First-principles data

amorphous SnO2-ZnO-Ga2O3 (molar ratio 73.6:22.8:3.6) by r2SCAN (remark: a learned potential made the glass) → static dielectric constant ε0 14.129
amorphous Sb34As23Se43 by r2SCAN (remark: a learned potential made the glass) → static dielectric constant ε0 25.159
amorphous Se50Sb38Ga12 by r2SCAN (remark: a learned potential made the glass) → static dielectric constant ε0 21.360
amorphous In66Sn34 oxide by r2SCAN (remark: a learned potential made the glass) → static dielectric constant ε0 15.595
amorphous Ti49Nb37Si14 oxide by r2SCAN (remark: a learned potential made the glass) → static dielectric constant ε0 20.203
amorphous Sn0.55Ga0.35In0.1O1.775 by r2SCAN (remark: a learned potential made the glass) → static dielectric constant ε0 13.363
amorphous In2O3-ZnO-WO3 (molar ratio 58.7:31.7:9.5) by r2SCAN (remark: a learned potential made the glass) → static dielectric constant ε0 17.839
amorphous Sn63Zn32Zr5 oxide by r2SCAN (remark: a learned potential made the glass) → static dielectric constant ε0 14.133
amorphous La2O3-doped HfO2 (4.7 mol% La2O3) by r2SCAN (remark: a learned potential made the glass) → static dielectric constant ε0 20.235
amorphous As38Se37Te25 by r2SCAN (remark: a learned potential made the glass) → static dielectric constant ε0 14.749
amorphous PbO/SiO2-doped HfO2 (12 mol% PbO and 5 mol% SiO2) by r2SCAN (remark: a learned potential made the glass) → static dielectric constant ε0 17.501
amorphous Al2O3-SiO2-ZrO2 (molar ratio 57.5:25.2:17.3) by r2SCAN (remark: a learned potential made the glass) → static dielectric constant ε0 8.752
amorphous Ge34S55Te11 by r2SCAN (remark: a learned potential made the glass) → static dielectric constant ε0 8.659
amorphous TiO2-HfO2 (37 mol% HfO2, balance TiO2) by r2SCAN (remark: a learned potential made the glass) → static dielectric constant ε0 24.501
amorphous ZnO-Ga2O3-In2O3-SnO2 (molar ratio 37.3:18:15.3:29.3) by r2SCAN (remark: a learned potential made the glass) → static dielectric constant ε0 13.400
amorphous ZrO2-Al2O3-TiO2-SiO2 (molar ratio 40.5:15.6:24.3:19.7) by r2SCAN (remark: a learned potential made the glass) → static dielectric constant ε0 14.944
amorphous Al2O3-HfO2 (molar ratio 40.8:59.2) by r2SCAN (remark: a learned potential made the glass) → static dielectric constant ε0 13.400
amorphous ZrO2-Al2O3-HfO2 (molar ratio 47.9:22.7:29.4) by r2SCAN (remark: a learned potential made the glass) → static dielectric constant ε0 17.267
amorphous Ge49S37Se14 by r2SCAN (remark: a learned potential made the glass) → static dielectric constant ε0 17.758
amorphous Zn0.69In0.31O1.155 by r2SCAN (remark: a learned potential made the glass) → static dielectric constant ε0 12.886
amorphous Zn0.75In0.25O1.125 by r2SCAN (remark: a learned potential made the glass) → static dielectric constant ε0 13.074
amorphous Si0.86Ba0.14O0.22N1.09 by r2SCAN (remark: a learned potential made the glass) → static dielectric constant ε0 9.004
amorphous Si65Zn35 oxide by r2SCAN (remark: a learned potential made the glass) → static dielectric constant ε0 6.061
amorphous Ge36As20Se25Te19 by r2SCAN (remark: a learned potential made the glass) → static dielectric constant ε0 18.755
amorphous In72Mg28 oxide by r2SCAN (remark: a learned potential made the glass) → static dielectric constant ε0 14.692
amorphous Hf0.52Al0.48O1.28N0.32 by r2SCAN (remark: a learned potential made the glass) → static dielectric constant ε0 15.261
amorphous In0.93W0.07O1.605 by r2SCAN (remark: a learned potential made the glass) → static dielectric constant ε0 16.872
amorphous Ta2O5-GeO2-TiO2 (molar ratio 38.9:45.8:15.3) by r2SCAN (remark: a learned potential made the glass) → static dielectric constant ε0 13.318
amorphous HfO2-Nb2O5-Y2O3-La2O3 (molar ratio 73.4:12.7:7.6:6.3) by r2SCAN (remark: a learned potential made the glass) → static dielectric constant ε0 21.217
amorphous B2O3/TiO2-doped SiO2 (9.9 mol% B2O3 and 6.6 mol% TiO2) by r2SCAN (remark: a learned potential made the glass) → static dielectric constant ε0 3.781
amorphous SiO2-Na2O-BaO (molar ratio 73:12.4:14.6) by r2SCAN (remark: a learned potential made the glass) → static dielectric constant ε0 6.049
amorphous Hf0.53La0.47O0.72N0.69 by r2SCAN (remark: a learned potential made the glass) → static dielectric constant ε0 26.308